DFT results

According to DFT-r2SCAN, Hf3Zr6Ti3Fe2Se4 in P31m has a density of states within about 0.4 eV of the Fermi level of 0.722 states/eV per atom and an energy of mixing from Hf3Zr3FeSe2 and Zr3Ti3FeSe2 in the P31m structure of 30.79 meV/atom.